At the level of a mean-field microkinetic model on optB88-vdW//rev-vdW-DF2 (worse than guessing on published processes), thermal ALD of TiSi2 on Si/Ti-terminated C54-TiSi2(131) (axes a < b < c) from Ti(N(CH3)2)2Cl2, then SiCl4, then H2 (doses: 10 Pa for 2 s then 100 Pa for 10 s then 100 Pa for 10 s, with 5 s purges) (remark: this model missed its lab check; growth from the precursor alone may be false; the model has no sink for the precursor's carbon, so any that stays limits growth; saturation is unsure, as dense layers rebuild the surface; no growth of TiSi2, with solid TiN favoured; that may be false, as this functional puts deposition too far uphill) shows a net areal density of Si atoms added per cycle at 200 °C of 0.00 atoms/nm², a net areal density of Ti atoms added per cycle at 200 °C of 0.00 atoms/nm², a net areal density of Si atoms added per cycle at 300 °C of 0.013 atoms/nm² and a net areal density of Ti atoms added per cycle at 300 °C of 0.016 atoms/nm².